crystal & symmetry & system & functional & remark & result \\
\hline
TaGe & Cmcm & - & HSE06 & doubtful & average Fermi velocity 4.399 10⁵ m/s \\
MgLaSn2 & P4/mmm & - & r2SCAN & doubtful & average Fermi velocity 6.504 10⁵ m/s \\
AgGe & Cmcm, no. 63 & - & r2SCAN+D3(BJ)-ATM & doubtful & average Fermi velocity 9.562 10⁵ m/s \\
TaNbMo2 & Fm-3m & - & PBEsol & - & average Fermi velocity 7.654 10⁵ m/s; Voigt–Reuss–Hill shear modulus 87.54 GPa; polycrystalline Young's modulus (Hill) 234.3 GPa; ħω_p (directional average) 8.258 eV; ρ_0λ averaged over transport directions 6.490 10⁻¹⁶ Ω m²; structural energy difference relative to the P4/mmm form 1.61 meV per atom \\
Ba3Y & P4/mmm & - & LDA & doubtful & average Fermi velocity 2.489 10⁵ m/s \\
GaAgSc2 & Fm-3m, no. 225 & - & r2SCAN & - & average Fermi velocity 3.277 10⁵ m/s \\
AlZnTa2 & I4/mmm, no. 139 & on the lattice of Ta2AuAl & LDA & doubtful & average Fermi velocity 5.430 10⁵ m/s \\
ordered ScTe0.5S0.5 & R3m, no. 160 & +2% biaxial strain in the (11-20) plane & LDA & - & average Fermi velocity 2.861 10⁵ m/s; strain energy 9.071 meV per atom; ⟨σ_∥⟩ (tension positive) 3.772 GPa \\
Ag2SiSn & P4/mmm & - & PBEsol & doubtful & average Fermi velocity 10.41 10⁵ m/s \\
Al & Im-3m & - & HSEsol & doubtful & average Fermi velocity 18.06 10⁵ m/s \\
ordered In0.5Ga0.5Te & P4/mmm, no. 123 & at 3 GPa & MVS & doubtful & average Fermi velocity 7.888 10⁵ m/s \\
AuTiZr2 & P4/mmm, no. 123 & on the lattice of Zr2TiCu & r2SCAN & doubtful & average Fermi velocity 2.837 10⁵ m/s \\
AlPtCaLa & R3m, no. 160 & - & AM05 & doubtful & average Fermi velocity 2.013 10⁵ m/s \\
GaPdZr2 & P4/mmm, no. 123 & - & r2SCAN & doubtful & average Fermi velocity 3.459 10⁵ m/s \\
B2 PdMn & Pm-3m, no. 221 & +5.4% shear strain between [110] and [001] & rVV10 & not the ground state; doubtful & average Fermi velocity 4.798 10⁵ m/s \\
ZnNiPtTi & I-4m2, no. 119 & -2.25% uniaxial strain along [100], other dimensions held & vdW-DF-cx & - & average Fermi velocity 1.628 10⁵ m/s; strain energy 4.733 meV per atom; σ (uniaxial, tension positive) -5.325 GPa \\